Simulation summary

* NaKSb2O6 in R3: r2SCAN+D3(BJ) electron effective mass 0.43 m_e
* AgCu2Al3 in P2/m, (110) surface, 9.5 Å film: r2SCAN meta-GGA work function 4.35 eV
* B20 CoSi in P213, (001) surface, 6.6 Å film: DFT (PBEsol) work function 4.53 eV [measured: CoSi (P213): work function 4.87 eV (polycrystal)]
* Ga5PAs4 in Cm, germanium atom occupying an arsenic lattice site (site 1 of 2), substituted fraction x = 1/12: r2SCAN meta-GGA (remark: doubtful) substitution energy 1.41 eV
* (100) Ga3NAs2 surface in I-4m2, t_film = 5.7 Å: PET-OMat-S (machine-learned potential) surface energy 0.59 J/m2
* SnO in Pmn21, sheet, 4L: DFT-LDA (remark: doubtful: this method may have relaxed the cell to another structure than the given one) hole mass (harmonic mean over directions) 2.438 m_e
* (100) Zn4MgO5 surface in I-4, t_film = 14.4 Å: DFT (PBEsol) mean distance to the nearest neighbour 1.938 Å, distance between the film's outermost nuclei 13.53 Å, shortest distance between two atoms 1.874 Å
* (10-10) Mn3CdTe4 surface in P-3m1, t_film = 7.3 Å: r2SCAN meta-GGA (remark: not the ground state) work function 4.91 eV
* InBi2SbS2Te4, sheet: r2SCAN+rVV10 (remark: doubtful) ionization potential 5.47 eV
* (110) NiTaSi surface in F-43m, t_film = 9.9 Å: WC work function 4.53 eV
* (110) InSc2N3 surface in I4/mmm, t_film = 9.1 Å: DFT-LDA ionization potential 4.39 eV
* (001) CoFe4 surface in I4/mmm, t_film = 21.1 Å: DFT-LDA density of states within about 0.2 eV of the Fermi level 1.108 states/eV per atom, spin polarisation near the Fermi level -16.68 %, largest spin moment on one atom 2.767 μB